First-principles data

[B3LYP-D4/C-PCM] first transition state in the aqueous cleavage of the Si-O bond of Si(CH=CH2)(OH)2-OSiH3 (a cluster model of a low-k film or a silane's monolayer) by HF with H3O⁺, 3 further explicit waters, etchant at 1 mol/L, its parts already together, associative path; at this point: Si-F forms and H transfer: r(Si–O_leaving) = 1.682 Å, absolute value of the imaginary frequency = 166 1/cm, Si···F distance for the bond being formed = 2.138 Å, angle θ between the incipient bond and the bond to the leaving group (LG) = 174 °